First-principles data

crystal  symmetry  case  method  remark  result
Cs3RhF6  R-3  -  HSE06  -  calculated density 4.701 g/cc; avg. NN distance r_NN 2.288 Å; lattice parameter along the a axis 6.870 Å; cell parameter along the c axis 15.96 Å; smallest separation between any rhodium atom and another atom 1.987 Å
MgSnZnSe3  P3m1  -  LDA  doubtful: it includes the strain energy of another functional's geometry  formation energy per atom -0.66 eV atom⁻¹
Zn2Al  C2/c  on the lattice of Ag2Al  PBEsol  -  N(E) within ~0.2 eV of E_F 0.356 states/eV per atom
cobalt sesquiselenide (Co2Se3)  P2_1/m  +1% uniaxial strain along [001]  PET-OMat-S (machine-learned potential)  -  cell volume per atom 17.5 A^3/atom
ZrPd5Ga  P4/mmm  -  AM05  -  N(E) within ~0.2 eV of E_F 0.178 states/eV per atom
CoAg  P4/nmm  -  PBEsol+SOC  -  net magnetization 0.82 μB per atom
Ti2SnSe6  P-31m  at 1 GPa  HSE06+D3(BJ)  -  N(E) within ~0.2 eV of E_F 0.061 states/eV per atom
LiPbTeF  P4/nmm  -  SevenNet-l3i5 (machine-learned potential)  without LO-TO splitting  highest Γ-point phonon frequency 316 cm⁻¹